Simulation summary

layered hexagonal MgMoN<sub>2</sub>, Sr<sub>Mg</sub>, 1 in 8 by r²SCAN (remark: doubtful) -> substitution energy 2.7 eV
Cd<sub>4</sub>HgS<sub>4</sub>Se (P1, triclinic), Sb<sub>S</sub> (site 4 of 4), 1 in 16 by r²SCAN+D3(BJ)-ATM (remark: doubtful: it includes the strain energy of another functional's geometry) -> substitution energy 2.3 eV
BaZn<sub>3</sub>P<sub>3</sub> (Pm-3n, cubic), Mg<sub>Zn</sub>, 1 in 12 by PET-OMAD-S (machine-learned potential) -> substitution energy -0.2 eV
MnCo<sub>5</sub>Ge<sub>3</sub> (P6<sub>3</sub>/mcm, hexagonal), Zn<sub>Co</sub> (11-fold site), 1 in 20 by r²SCAN (remark: not the ground state; doubtful: the cells may differ in a second way, such as a distortion that only some of them made, so their differences needn't come from the stated change) -> substitution energy 0.3 eV
Zr<sub>3</sub>SSe<sub>4</sub>Te (P3m1, trigonal), I<sub>S</sub>, 1 in 4 by DFT-LDA (remark: doubtful: it includes the strain energy of another functional's geometry) -> substitution energy 0.6 eV
CdI2-type HfTe<sub>2</sub>, Ir<sub>Hf</sub>, 1 in 9 by rVV10 -> substitution energy 2.3 eV
LaNi<sub>2</sub>Al<sub>5</sub> (Immm, orthorhombic), Mn<sub>Ni</sub>, 1 in 8 by HSE (remark: doubtful) -> substitution energy 2.3 eV
rock-salt TiC (Fm-3m, cubic), Cl<sub>C</sub>, 1 in 27 by SevenNet-l3i5 (machine-learned potential) -> substitution energy -0.5 eV
Y3Cu3Sb4 (I-43d), P substituting for Sb, 1 in 16 by GGA-PBEsol -> substitution energy 0.0 eV
NiWO<sub>4</sub> (P2/c, monoclinic), Pt<sub>Ni</sub>, 1 in 4 by r²SCAN (remark: doubtful: it includes the strain energy of another functional's geometry) -> substitution energy 3.8 eV
Ta<sub>2</sub>Nb<sub>2</sub>RuCo<sub>7</sub> (C2/m, monoclinic), Au<sub>Co</sub> (site 3 of 4), 1 in 21 by GGA-PBEsol -> substitution energy 1.0 eV
rock-salt NbC, Se<sub>C</sub>, 1 in 16 by r²SCAN -> substitution energy 2.1 eV